DFT results

At the r2SCAN+rVV10 level, orthorhombic Ag3AsS4(010) with an orthorhombic NiGe(101) overlayer (remark: this method failed a lab check: work of separation) shows a work of separation of 1.24 J/m².
At the r2SCAN+rVV10 with HSE06 band edges level, Mo0.5W0.5Se2 on HfSe2 shows a CBO (Mo0.5W0.5Se2 relative to HfSe2) of 1.038 eV.